Computed values

formula & space group & case & method & remark & result \\
\hline
RbGaSbH & P3m1 & - & r2SCAN & - & hole eff. mass (directional harmonic avg.) 0.135 mₑ \\
Sn2SiSe3S & Cm & - & r2SCAN & - & hole eff. mass (directional harmonic avg.) 0.230 mₑ \\
Cs2CuAuI6 & I4/mmm & - & PBEsol & - & hole eff. mass (directional harmonic avg.) 0.297 mₑ; isotropic shear modulus μ (Hill approximation) 6.33 GPa; Young's modulus (Voigt–Reuss–Hill average) 16.42 GPa; single-crystal elastic constant C11 25.70 GPa; single-crystal elastic constant C12 13.16 GPa \\
ordered Ba0.5Sr3.5PbTe5 & Amm2 & - & PBEsol & doubtful & hole eff. mass (directional harmonic avg.) 0.227 mₑ \\
LiCu2TaSe2S2 & P2 & - & HSE06 & doubtful & hole eff. mass (directional harmonic avg.) 0.823 mₑ \\
Li3WO3F3 & R3 & - & PBEsol & doubtful & hole eff. mass (directional harmonic avg.) 3.470 mₑ \\
MgCu2SiSe3Te & Cm & - & PBEsol & - & hole eff. mass (directional harmonic avg.) 0.299 mₑ \\
Cs2PbCl2At2 & I4/mmm & - & mBEEF & - & hole eff. mass (directional harmonic avg.) 1.018 mₑ \\
Pb2SeO4F2 & C2/c & - & PBEsol & - & hole eff. mass (directional harmonic avg.) 1.220 mₑ; isotropic shear modulus μ (Hill approximation) 17.26 GPa; Young's modulus (Voigt–Reuss–Hill average) 47.65 GPa; Poisson's ratio (Voigt–Reuss–Hill average) 0.380; aggregate compressional wave velocity V_P 3.493 km/s \\
In3Ga2As2Sb3 & R3m & - & HISS & doubtful: the gap is so narrow that the bands may be inverted & hole eff. mass (directional harmonic avg.) 0.084 mₑ \\
ordered CdSiSb1.5As0.5 & C2 & - & HSE12 & - & hole eff. mass (directional harmonic avg.) 0.141 mₑ \\
K3Na3Cd3Sn2PbS12 & C2 & - & PBEsol & doubtful: it relaxed to a cell whose proportions differ from the given one's by over 8% & hole eff. mass (directional harmonic avg.) 0.847 mₑ; median of the optical transition energies 5.314 eV; excess enthalpy over a mechanical mixture of I-4 KNaCdSnS4 and I-4 KNaCdPbS4 0.147 meV per atom \\
ZrSSe & P2/m & two-dimensional (2D) nanosheet, 3 layers & r²SCAN+D3(BJ) & - & hole eff. mass (directional harmonic avg.) 0.218 mₑ \\
BeAg2SnS4 & I-4 & - & r²SCAN+D3(BJ) & doubtful & hole eff. mass (directional harmonic avg.) 0.651 mₑ \\
Al2SiTe & I-42d & - & TASK & - & hole eff. mass (directional harmonic avg.) 0.301 mₑ \\
Ga3SiCPN2 & Pm & - & GLLB-SC & - & hole eff. mass (directional harmonic avg.) 0.402 mₑ \\